At the r²SCAN+rVV10 level, monoclinic Sn3TeSeS (P21/m) shows a geometric thickness of one layer (without vdW radii) of 7.57 angstrom, a layer-to-layer distance in the crystal of 8.21 angstrom and a nearest atom-pair distance across the interlayer gap of 3.46 angstrom.